crystal  symmetry  case  theory  result
Sr2CoNbO6  Fm-3m  -  PET-MAD-S 1.6 (machine-learned potential)  bulk modulus B0 178 GPa
NaS2Tb  R-3m  -  rMS-RPBEl  volume 23.8 Å³/atom
Ta3Mo2Rh  P4/mmm  -  r²SCAN  a-axis length 3.218 angstrom; cell parameter along the c axis 9.548 angstrom; ρ 14.06 g/cm^3; average nearest-neighbor distance ⟨dNN⟩ 2.757 angstrom
C3H12AlN  R3m  at 1 GPa  r2SCAN+D3(BJ)-ATM  volume 8.6 Å³/atom